Computed values

[MACE-MPA-0 (machine-learned potential)] intermetallic Mn2Pt3Ni3 (P4mm, no. 99), ε_[100] = +2%, uniaxial: ΔE vs. the undeformed cell = 3.097 meV per atom, axial stress under uniaxial loading (tensile positive) = 3.716 GPa